HSE06 gives one N atom replacing one O atom in amorphous Ga-Zn oxide (Ga:Zn atomic ratio 1:2) (site average (3 sites), 4 Zn around the replaced O) (remark: a learned potential made the glass; not checked against measurements, and a related check on crystals missed; a single hole may be bound too weakly) a (+/0) level's depth below the conduction band minimum of 1.63 eV, a (0/−) level's depth below the conduction band minimum of 0.96 eV, a (+/0) level relative to the valence band maximum of 1.23 eV and a (0/−) level relative to the valence band maximum of 1.91 eV.
DD-PBE0 predicts that one Cl atom replacing one O atom in amorphous Ga-Zn oxide (Ga:Zn atomic ratio 1:5) (at an O site with original Zn–O bond lengths of 1.82, 2.05, 2.12 and 2.18 Å) (remark: a learned potential made the glass; not checked against measurements; one site in one model; one of its charges may have a lower form; includes a lasting rearrangement of the glass) has a (+/−) level's depth below the conduction band minimum of -0.26 eV.